According to LAK on r²SCAN geometries, an O atom (bonded to 1 In, 1 Ga and 1 Zn; 3.76 Å from the defect) at interstitial H (charge -1; as a hydroxyl; nearest metals Zn at 2.5 Å, Ga at 2.7 Å, Zn at 2.7 Å, In at 2.8 Å and Zn at 2.8 Å) in amorphous InGaZnO4 (remark: such values missed their lab check; a learned potential made the glass; metals trap two of the electrons, and in HSE06 such forms are almost never as stable as charge +1; includes a lasting rearrangement of the glass) has a C_Q (e²qQ/h) of ¹⁷O of 5.23 MHz.
At the r²SCAN-D4//ωB97X-D3(BJ) level, the gas-phase ion-pair formation e⁻ + Au(CNMe) → Au⁺ + CNMe⁻ (as loosely held pieces) + e⁻ (CNMe: methyl isocyanide) (remark: not checked against measurements) shows a thermochemical reaction threshold ΔE(0 K) of 11.05 eV.
According to B2GP-PLYP-D3(BJ)//ωB97X-D3(BJ), Br atom loss from gaseous LaBr2 to form LaBr (remark: not checked against measurements; a ground state's spin is unsure) has a ΔE_diss(0 K) of 4.66 eV.
At the DD-PBE0 on HSE06 geometries level, the point defect Sb_Zn in zinc(II) oxide (charge +2, spin 1/2, about C3v symmetry, nucleus: Zn with 4 O at 1.96 to 2.05 Å, 5.16 Å from the atom with the most spin) (remark: this charge is never the stable one; the isotropic part lacks core polarization) shows an isotropic hyperfine coupling constant of ⁶⁷Zn of 2.27 MHz and a ⁶⁷Zn anisotropic hyperfine constant b (A∥ = a + 2b) of 0.23 MHz.
According to HSE06 on r²SCAN geometries, a Ga atom (neighbours O at 1.82, 1.93, 1.95, 1.99 and 2.02 Å; nearest metal Zn at 2.82 Å; 6.59 Å from the defect) at interstitial H (charge 0; as H on metal; nearest metals Ga at 1.8 Å, In at 2.0 Å, Zn at 2.4 Å, In at 2.5 Å and Ga at 2.8 Å) in amorphous mixed oxide of indium, gallium and zinc in the atomic proportions 3:2:1 (remark: a learned potential made the glass; the structure isn't a minimum in HSE06; this method's Ga and In couplings were 30 to 70% too small in two measured radicals; the isotropic part lacks core polarization; this form is never the stable one in HSE06) has an isotropic hyperfine parameter for ⁶⁹Ga of -37.3 MHz, a ⁶⁹Ga principal HFCC (smallest in magnitude) of -36.6 MHz, an intermediate-magnitude ⁶⁹Ga A-tensor principal component of -37.3 MHz and a principal ⁶⁹Ga hyperfine coupling constant of largest magnitude of -37.9 MHz.
According to PBEsol ΔSCF on r²SCAN geometries, the H_i–Si_In complex in bixbyite indium(III) oxide (space group Ia-3) (charge +2, on the In site with 6 O at 2.13 to 2.23 Å, atom: O with 1 H at 0.98 Å, 3 In at 2.16 to 2.23 Å and 1 O at 2.53 Å, 1.0 Å from the defect) (remark: such values missed their lab check) has an O 1s core-level shift (CLS) referenced to the ideal bulk crystal of 2.26 eV.
At the DFT-r2SCAN level, Si3N4 (space group P63/m) (β-Si3N4-type structure, in biaxial tension in (0001), equal strains in the plane, free along its normal) shows a strain energy Es at biaxial strain ε = 12% of 450.6 meV atom⁻¹, a strain energy Es at biaxial strain ε = 12.8% of 504.6 meV atom⁻¹, a strain energy Es at biaxial strain ε = 14% of 580.0 meV atom⁻¹ and a strain energy Es at biaxial strain ε = 16% of 698.9 meV atom⁻¹.
At the PBEsol with spin-orbit coupling level, an NbOI2-type monolayer of NbOBr2 (at -2% strain along the halogen-bridged axis with the other axis held, relaxed from a polar start) (remark: not checked against measurements) shows a vacuum-aligned VBM at S (upper-side vacuum) of -5.635 eV and an energy of the conduction band bottom at Y with the top-side vacuum level set to zero of -4.836 eV.
According to B2GP-PLYP-D3(BJ)//ωB97X-D3(BJ), the gas-phase dissociative ionization e⁻ + TaF5(PMe3) → TaF5⁺ + PMe3 + 2 e⁻ (remark: not checked against measurements) has a thermochemical reaction threshold ΔE(0 K) of 14.78 eV.
According to transition-state theory on rev-vdW-DF2//r²SCAN+rVV10, MoCl5 adsorbed on a full inhibitor layer of butylphosphonic acid (bound by BuPO3H2 + OH* → PC4H10O3* + H2O; 3.3 per nm²) on a-HfO2 (6.7 OH/nm²) (surface cell area 1.19 nm², p = 10 Pa) (remark: not checked against measurements; one patch of a glass that a learned potential made; the adsorbed precursor has a lower state, perhaps behind a barrier; with estimated vibrations) has a log10 θ_mol,eq (fractional, non-reactive) at 400 °C of -9.6.
According to ωB97M-V//ωB97X-D3(BJ), H-atom loss on electron ionization of gaseous GeH2Cl (products: GeHCl⁺ + H + 2 e⁻) (remark: not checked against measurements) has a thermochemical reaction threshold ΔE(0 K) of 11.21 eV.
At the r²SCAN-D4/SMD//B3LYP-D4 level, the aqueous cleavage of the Si-Si bond of SiH2(OH)-SiH2BH3⁻ (a cluster model of boron-doped silicon) by water (direct pathway with no adduct intermediate, in pure water, 3 extra water molecules treated explicitly) (remark: this method missed its lab check) shows an effective activation Gibbs energy at 25 °C (maximum rise above the lowest preceding minimum, reactants included) of 162.3 kJ mol⁻¹ and a log10 of the Eyring rate constant per bond (s⁻¹) in pure water at 25 °C of -15.6.
According to HSE06 on r²SCAN+rVV10 geometries, layered hexagonal (held flat) GaN with Mg on 25% of the cation sites and Zr on 25% of the cation sites (stress-free, one quasi-random Ga24Mg12Zr12N48 cell) (remark: not checked against measurements) has a total energy relative to the wurtzite structure of 122.9 meV per formula unit.
According to r²SCAN+rVV10, a free-standing ZrO2 slab (parent phase: tetragonal P42/nmc, orientation: (112), cation layers: 8) (planes indexed in a 3.6 × 3.6 × 5.2 Å lattice, strained by +1.5% along both in-plane axes, bare surfaces) (remark: not checked against measurements; it may have no barrier to the lower form; only metastable) has an effective coordination number (ECN) in cation layer 1 from the surface, top and bottom averaged of 4.7, an effective coordination number (ECN) in cation layer 2 from the surface, top and bottom averaged of 5.8, an effective coordination number (ECN) in cation layer 3 from the surface, top and bottom averaged of 6.7 and an effective coordination number (ECN) in cation layer 4 from the surface, top and bottom averaged of 6.4.
At the rev-vdW-DF2//r²SCAN+rVV10 level, the reaction [C5H5N]H* + Hf(NMe2)4 → [C5H5N]Hf(NMe2)3* + HNMe2 (Hf(NMe2)4 = tetrakis(dimethylamido)hafnium) at a full inhibitor layer of pyridine (bound by pyridine + H* → C5H6N*; 1.4 per nm²), less one molecule per cell, on a-TiO2 (4.1 OH/nm²) (surface cell area 1.46 nm²) (remark: not checked against measurements; a product has no bond to the surface, and might desorb; one patch of a glass that a learned potential made) shows a reaction energy from the separated reactants to the adsorbed products of -1.37 eV and a ΔE_rxn (separated reactants → separated products) of -0.45 eV.
At the DFT-r2SCAN level, the interstitial O2 molecule in Ga2O3 (amorphous) (next to a void, where at charge 0 it settles as molecular O2 in the triplet state, both O atoms lacking bonds to metal cations) (remark: a learned potential made the glass; not checked against measurements, and a related check on crystals missed; one site in one model) shows an effective correlation energy U of 0.32 eV.
At the r²SCAN on r²SCAN+rVV10 geometries level, a surface Cl atom (bonded to Mo of the adsorbate; 2.4 Å above the adsorbate-free surface's top heavy atom) beside reacted MoO2Cl2 (turned into Cl3MoO2 (with Cl from the slab, on Si)) on (2×1)-reconstructed Si(100) surface with each dimer atom capped by one Cl (at a coverage of 0.85/nm²) (remark: other products may be lower) shows a Bader charge on Cl in the ground state of -0.42 e.
At the B2GP-PLYP-D3(BJ)//ωB97X-D3(BJ) level, gaseous CoH(CO)2 (name: dicarbonylhydridocobalt) (remark: not checked against measurements; the double hybrid and the other functionals disagree; spin-contaminated) shows an EA_adiab of 0.46 eV and a negative-ion vertical detachment energy of 1.18 eV.
At the PBE0-D3(BJ)/SMD//B3LYP-D4 with no outer waters and a literature proton hydration energy level, the reaction [MoOCl2(H2O)3] + Cl⁻ + H⁺ ⇌ [MoCl3(OH)(H2O)2] + H2O in aqueous solution (remark: not checked against measurements, and ωB97M-V/SMD's mean absolute error on binding constants is 8.1 log units) shows a logarithmic equilibrium constant log K at 25 °C of 9.5.
At the r²SCAN+rVV10 level, a shorted capacitor of polar (Pca21) Hf0.5Zr0.5O2 (001) between Ti-ended TiN(111) electrodes (8 cation planes thick, ordered alloy, rock-salt TiN strained to fit the film, abrupt single-domain model, polarization counted from cubic fluorite, polarized from bottom to top, with one O vacancy in the outermost layer at the bottom interface, one per 79 Å², neutral cell) (remark: not checked against measurements; the film became distorted at an interface) shows an uncorrected E_vac relative to O2 at 0 K of 6.00 eV, a number of electrons donated by the defect to the bottom electrode's own atoms (Bader analysis) of 0.77 and a Bader electron transfer from the defect to the top electrode atoms of 0.00.
According to r²SCAN+rVV10//rev-vdW-DF2, *CH3NH2 → *CH3NH + *H over Ru(10-11) (remark: not checked against measurements) has a reaction energy for separately adsorbed reactants and products of -0.55 eV.
According to detailed balance with unit sticking on rev-vdW-DF2, CH3CH(CH3)NCCH2(ads) on NiAl(110) with Al/Ni termination (remark: this method missed its lab check on binding energies) has a log10(k_des/s⁻¹) at 200 °C of 0.1, a log10(k_des/s⁻¹) at 300 °C of 3.4 and a log10(k_des/s⁻¹) at 400 °C of 5.7.
According to harmonic transition-state theory on optB88-vdW//rev-vdW-DF2, the reaction CuCl* → Cu* + Cl* on Al-terminated θ-CuAl2(001) precovered with 2.7 Al per nm² (supercell area of 1.46 nm²) (remark: the same calculation in rev-vdW-DF2 missed its lab check on clean surfaces' barriers; the saddle has no imaginary mode on a rigid slab) has a log10 of the reverse rate coefficient in s⁻¹ per surface site at 300 °C, for unit coverages of the reacting species of 8.9 and a common logarithm of the reaction probability per molecule striking the surface from the gas at 300 °C of 0.0.
According to RPBE//rev-vdW-DF2, the surface step BH2OC(CF3)(CHC(CF3)(O))* → BHOC(CF3)(CHC(CF3)(O))* + H* on the Ir(111) surface (remark: a bond is so stretched that an adsorbate may be little more than its pieces; the saddle has no imaginary mode on a rigid slab; the barrier may be too low, as DFT didn't follow the whole path; the barrier may be far too high, as the path may not begin at the reactant's lowest pose; the reactant is unbound in this method, so this means little) has a transition-state energy relative to the adsorbed reactant of 0.35 eV.